Simulation summary

compound & symmetry & case & functional & remark & result \\
\hline
MgO (magnesium oxide) & - & Ga-N pair (Ga_{Mg}–N_{O}), lowest-energy configuration for each charge state & hybrid DFT (HSE06) & the supercell may bias an open shell's anisotropy; not checked against measurements & variation in defect formation energy with Fermi level at the top of the valence band, charge state +1, isotropic volume change of -1.5% 35 meV; variation in defect formation energy with Fermi level at the top of the valence band, charge state +1, isotropic volume change of +1.5% -33 meV; ΔEf at -2% biaxial strain in the (001) plane, lowest-energy defect orientation, q = +1, EF = E_VBM 99 meV; ΔEf at +2% biaxial strain in the (001) plane, lowest-energy defect orientation, q = +1, EF = E_VBM -62 meV; change in defect formation energy at -1% strain under uniaxial stress along [110] for charge state +1, most favorable orientation, Fermi level at the VBM 20 meV; change in defect formation energy at +1% strain under uniaxial stress along [110] for charge state +1, most favorable orientation, Fermi level at the VBM -9 meV \\
bixbyite indium oxide & - & Hf-Mg pair (Hf_{In}–Mg_{In}), lowest-energy configuration for each charge state & hybrid DFT (HSE06) & not checked against measurements & ΔEf (q = 0) at a hydrostatic volume change ΔV/V0 = -1.5% -97 meV; ΔEf (q = 0) at a hydrostatic volume change ΔV/V0 = +1.5% 90 meV; E_f(ε) − E_f(0) for charge state q = 0, biaxial strain ε = -2% in the (001) plane, most favorable orientation -146 meV; E_f(ε) − E_f(0) for charge state q = 0, biaxial strain ε = +2% in the (001) plane, most favorable orientation 106 meV; ΔE_form (-1% strain, uniaxial stress ∥ [110], q = 0, most stable orientation) -29 meV; ΔE_form (+1% strain, uniaxial stress ∥ [110], q = 0, most stable orientation) 16 meV \\
GaN (gallium nitride) & - & Cd-vacancy pair (Cd_{Ga}–V_{N}), lowest-energy configuration for each charge state & hybrid DFT (HSE06) & not checked against measurements & variation in defect formation energy with Fermi level at the top of the valence band, charge state +2, isotropic volume change of -1.5% 278 meV; variation in defect formation energy with Fermi level at the top of the valence band, charge state +2, isotropic volume change of +1.5% -282 meV; change in defect formation energy at -2% biaxial strain in the (001) plane for charge state +2, with the Fermi level at the VBM 622 meV; change in defect formation energy at +2% biaxial strain in the (001) plane for charge state +2, with the Fermi level at the VBM -452 meV; change in defect formation energy at -1% strain under uniaxial stress along [100] for charge state +2, most favorable orientation, Fermi level at the VBM 169 meV; change in defect formation energy at +1% strain under uniaxial stress along [100] for charge state +2, most favorable orientation, Fermi level at the VBM -82 meV \\
monoclinic HfO2 & P21/c & Nb on Hf's site, in its lowest form at each charge & hybrid DFT (HSE06) & the supercell may bias an open shell's anisotropy; not checked against measurements & ΔEf (q = 0) at a hydrostatic volume change ΔV/V0 = -1.5% -27 meV; ΔEf (q = 0) at a hydrostatic volume change ΔV/V0 = +1.5% 31 meV; E_form(ε_biax = -2%) − E_form(ε_biax = 0), (001) plane, q = 0 -91 meV; E_form(ε_biax = +2%) − E_form(ε_biax = 0), (001) plane, q = 0 65 meV; formation energy change ΔE_form of the defect in charge state 0 (uniaxial stress ∥ [100], -1% strain) -10 meV; formation energy change ΔE_form of the defect in charge state 0 (uniaxial stress ∥ [100], +1% strain) 9 meV \\
wurtzite AlN & P63mc & C on N's site next to Zr on Al's site, in its lowest form at each charge & hybrid DFT (HSE06) & not checked against measurements & variation in defect formation energy with Fermi level at the top of the valence band, charge state -1, isotropic volume change of -1.5% 263 meV; variation in defect formation energy with Fermi level at the top of the valence band, charge state -1, isotropic volume change of +1.5% -258 meV; change in defect formation energy at -2% biaxial strain in the (001) plane for charge state -1, with the Fermi level at the VBM 940 meV; change in defect formation energy at +2% biaxial strain in the (001) plane for charge state -1, with the Fermi level at the VBM -939 meV; change in defect formation energy at -1% strain under uniaxial stress along [100] for charge state -1, most favorable orientation, Fermi level at the VBM 154 meV; change in defect formation energy at +1% strain under uniaxial stress along [100] for charge state -1, most favorable orientation, Fermi level at the VBM -196 meV \\
zircon-type ZrSiO₄ & - & P-P pair (P_{Si}–P_{Si}), lowest-energy configuration for each charge state & hybrid DFT (HSE06) & the pair may not be bound; not checked against measurements & variation in defect formation energy with Fermi level at the top of the valence band, charge state +2, isotropic volume change of -1.5% -55 meV; variation in defect formation energy with Fermi level at the top of the valence band, charge state +2, isotropic volume change of +1.5% 50 meV; change in defect formation energy at -2% biaxial strain in the (001) plane for charge state +2, with the Fermi level at the VBM 15 meV; change in defect formation energy at +2% biaxial strain in the (001) plane for charge state +2, with the Fermi level at the VBM -59 meV; change in defect formation energy at -1% strain under uniaxial stress along [100] for charge state +2, most favorable orientation, Fermi level at the VBM 6 meV; change in defect formation energy at +1% strain under uniaxial stress along [100] for charge state +2, most favorable orientation, Fermi level at the VBM -14 meV \\
α-alumina & - & Zn-Zr pair (Zn_{Al}–Zr_{Al}), lowest-energy configuration for each charge state & hybrid DFT (HSE06) & the supercell may bias an open shell's anisotropy; not checked against measurements & variation in defect formation energy with Fermi level at the top of the valence band, charge state +1, isotropic volume change of -1.5% 393 meV; variation in defect formation energy with Fermi level at the top of the valence band, charge state +1, isotropic volume change of +1.5% -385 meV; change in defect formation energy at -2% biaxial strain in the (001) plane for charge state +1, with the Fermi level at the VBM 946 meV; change in defect formation energy at +2% biaxial strain in the (001) plane for charge state +1, with the Fermi level at the VBM -728 meV; change in defect formation energy at -1% strain under uniaxial stress along [100] for charge state +1, most favorable orientation, Fermi level at the VBM 156 meV; change in defect formation energy at +1% strain under uniaxial stress along [100] for charge state +1, most favorable orientation, Fermi level at the VBM -147 meV \\
monoclinic zirconia & #14 & C-Nb pair (C_{O}–Nb_{Zr}), lowest-energy configuration for each charge state & hybrid DFT (HSE06) & the supercell may bias an open shell's anisotropy; not checked against measurements & variation in defect formation energy with Fermi level at the top of the valence band, charge state -2, isotropic volume change of -1.5% 106 meV; variation in defect formation energy with Fermi level at the top of the valence band, charge state -2, isotropic volume change of +1.5% -60 meV; change in defect formation energy at -2% biaxial strain in the (001) plane for charge state -2, with the Fermi level at the VBM 325 meV; change in defect formation energy at +2% biaxial strain in the (001) plane for charge state -2, with the Fermi level at the VBM -205 meV; ΔE^f (q = -2, EF = Ev, σ ∥ [100], ε = -1%) 102 meV; ΔE^f (q = -2, EF = Ev, σ ∥ [100], ε = +1%) -96 meV \\
hafnon (hafnium silicate) & - & N-P pair (N_{O}–P_{Si}), lowest-energy configuration for each charge state & hybrid DFT (HSE06) & not checked against measurements & ΔEf (q = 0) at a hydrostatic volume change ΔV/V0 = -1.5% -14 meV; ΔEf (q = 0) at a hydrostatic volume change ΔV/V0 = +1.5% 11 meV; E_form(ε_biax = -2%) − E_form(ε_biax = 0), (001) plane, q = 0 28 meV; E_form(ε_biax = +2%) − E_form(ε_biax = 0), (001) plane, q = 0 -54 meV; ΔE_form (-1% strain, uniaxial stress ∥ [100], q = 0, most stable orientation) 6 meV; ΔE_form (+1% strain, uniaxial stress ∥ [100], q = 0, most stable orientation) -14 meV \\
Si (silicon) & - & Ga-Fe pair (Ga_{Si}–Feᵢ), lowest-energy configuration for each charge state & hybrid DFT (HSE06) & - & ΔEf (q = 0) at a hydrostatic volume change ΔV/V0 = -1.5% 74 meV; ΔEf (q = 0) at a hydrostatic volume change ΔV/V0 = +1.5% -72 meV; E_f(ε) − E_f(0) for charge state q = 0, biaxial strain ε = -2% in the (001) plane, most favorable orientation 120 meV; E_f(ε) − E_f(0) for charge state q = 0, biaxial strain ε = +2% in the (001) plane, most favorable orientation -125 meV; ΔE_form (-1% strain, uniaxial stress ∥ [110], q = 0, most stable orientation) 22 meV; ΔE_form (+1% strain, uniaxial stress ∥ [110], q = 0, most stable orientation) -35 meV \\
β-Si3N4 & P63/m & Al on Si's site next to B on Si's site, in its lowest form at each charge & hybrid DFT (HSE06) & the supercell may bias an open shell's anisotropy; not checked against measurements & variation in defect formation energy with Fermi level at the top of the valence band, charge state -1, isotropic volume change of -1.5% -56 meV; variation in defect formation energy with Fermi level at the top of the valence band, charge state -1, isotropic volume change of +1.5% 48 meV; change in defect formation energy at -2% biaxial strain in the (001) plane for charge state -1, with the Fermi level at the VBM -101 meV; change in defect formation energy at +2% biaxial strain in the (001) plane for charge state -1, with the Fermi level at the VBM 0 meV; change in defect formation energy at -1% strain under uniaxial stress along [100] for charge state -1, most favorable orientation, Fermi level at the VBM -36 meV; change in defect formation energy at +1% strain under uniaxial stress along [100] for charge state -1, most favorable orientation, Fermi level at the VBM -14 meV \\
A-type lanthanum oxide & - & Hf-Y pair (Hf_{La}–Y_{La}), lowest-energy configuration for each charge state & hybrid DFT (HSE06) & the supercell may bias an open shell's anisotropy; not checked against measurements & ΔEf (q = 0) at a hydrostatic volume change ΔV/V0 = -1.5% -53 meV; ΔEf (q = 0) at a hydrostatic volume change ΔV/V0 = +1.5% 22 meV; E_form(ε_biax = -2%) − E_form(ε_biax = 0), (001) plane, q = 0 -412 meV; ΔE_form (-1% strain, uniaxial stress ∥ [100], q = 0, most stable orientation) -64 meV; ΔE_form (+1% strain, uniaxial stress ∥ [100], q = 0, most stable orientation) -20 meV \\